Simulation summary

beta-MgPd₃(111) in Pm3̄m, No. 221, 9.0 Å thick / LDA (remark: doubtful: it includes the strain energy of another functional's geometry) / surface energy: 1.61 J/m2
roquesite (CuInS₂), (110)-oriented surface, 7.8 Å thick / PET-OMat-S+D3(BJ) (machine-learned potential) / surface energy: 0.67 J/m2
AlBN₂(112̄0) in P3m1, No. 156, 10.0 Å thick / PBEsol / surface energy: 1.03 J/m2
TiRuSi(001) in Pnma, No. 62, 3.6 Å thick / PET-OMAD-S (machine-learned potential) / surface energy: 2.33 J/m2
Co₂GeSi(100) in P2₁, No. 4, 8.9 Å thick / PBE (remark: doubtful: it includes the strain energy of another functional's geometry) / surface energy: 1.36 J/m2
K₂HCl(112̄0) in R3̄m, No. 166, 4.3 Å thick / PBE / surface energy: 0.20 J/m2
FeAs₄(001) in C2/c, No. 15, 20.7 Å thick / r2SCAN (remark: doubtful: it includes the strain energy of another functional's geometry) / surface energy: 0.73 J/m2
HfTiO₄(010) in P2₁2₁2, No. 18, 10.2 Å thick / MACE-MPA-0 (machine-learned potential) / surface energy: 1.01 J/m2
MnFeNi2 in I-4m2, (100) surface, 7.1 Å film / LDA (remark: doubtful: it includes the strain energy of another functional's geometry) / surface energy: 2.98 J/m2
LaCuOSe in P4/nmm, (100) surface, 6.1 Å film / rVV10 (remark: doubtful: it includes the strain energy of another functional's geometry) / surface energy: 0.95 J/m2
IrCo₂Ni(110) in Pmmm, No. 47, 6.3 Å thick / PBE (remark: not the ground state) / surface energy: 1.99 J/m2
CsCl-type CsI(110), 19.1 Å thick / RPBE+D3(BJ) (remark: doubtful: it includes the strain energy of another functional's geometry) / surface energy: 0.45 J/m2
GeSiO₄(010) in Cmmm, No. 65, 9.2 Å thick / MACE-MPA-0 (machine-learned potential) / surface energy: 1.07 J/m2
AgCuS in Cmcm, (010) surface, 6.7 Å film / PET-MAD-S 1.6 (machine-learned potential) / surface energy: 0.42 J/m2
Ti2CN in P4/mmm, (110) surface, 8.5 Å film / PW91 / surface energy: 1.49 J/m2
anatase (TiO₂), (110)-oriented surface, 4.0 Å thick / Buckingham (force field) / surface energy: 2.25 J/m2; vs experimental value: TiO2 (anatase, I41/amd): mean surface energy 0.74 J/m² (anhydrous surface)
InAlO₃(010) in Cc, No. 9, 12.3 Å thick / PBEsol (remark: doubtful: it includes the strain energy of another functional's geometry) / surface energy: 1.27 J/m2
Sc₃GaN₄(100) in I4/mmm, No. 139, 11.2 Å thick / LDA (remark: doubtful: it includes the strain energy of another functional's geometry) / surface energy: 1.38 J/m2
antifluorite Li₂Se(111) in Fm3̄m, No. 225, 17.2 Å thick / PET-OMat-S (machine-learned potential) / surface energy: 0.28 J/m2
β-Si₃N₄(0001), 7.3 Å thick / SCAN (remark: doubtful: it includes the strain energy of another functional's geometry) / surface energy: 3.06 J/m2; vs experimental value: Si3N4 (phase not stated): mean surface energy 1.8 J/m² (clean powder)
NaKCl₂(112̄0) in R3̄m, No. 166, 8.5 Å thick / PET-OMat-S (machine-learned potential) / surface energy: 0.24 J/m2
BaSrBiCl(110) in P4/mmm, No. 123, 9.9 Å thick / r2SCAN / surface energy: 0.26 J/m2
anti-K2NiF4-type Ca₄As₂O(100), 4.5 Å thick / WC (remark: doubtful: it includes the strain energy of another functional's geometry) / surface energy: 0.83 J/m2
CaZn₂AsSb(112̄0) in P3m1, No. 156, 4.3 Å thick / r2SCAN (remark: doubtful: it includes the strain energy of another functional's geometry) / surface energy: 0.53 J/m2
In₄GaP₅(112̄0) in R3m, No. 160, 4.1 Å thick / r2SCAN+D3(BJ)-ATM / surface energy: 0.68 J/m2
Sn₅Sb(010) in Cm, No. 8, 12.1 Å thick / MACE-MPA-0 (machine-learned potential) / surface energy: 0.32 J/m2
In₂AlSb₃(112̄0) in P3m1, No. 156, 6.8 Å thick / PBE (remark: doubtful: it includes the strain energy of another functional's geometry) / surface energy: 0.43 J/m2
rutile GeO₂(110) in P4₂/mnm, No. 136, 6.3 Å thick / PBEsol / surface energy: 0.89 J/m2
S-MgCuAl₂(001), 10.7 Å thick / PET-MAD-S 1.6 (machine-learned potential) / surface energy: 1.56 J/m2
L10 NiFe(110), 3.5 Å thick / PET-OMat-S (machine-learned potential) / surface energy: 2.45 J/m2
NaBiS₂(112̄0) in R3̄m, No. 166, 16.1 Å thick / PBEsol / surface energy: 0.52 J/m2
ZrNbN₂(112̄0) in P6̄m2, No. 187, 7.7 Å thick / PBE / surface energy: 2.33 J/m2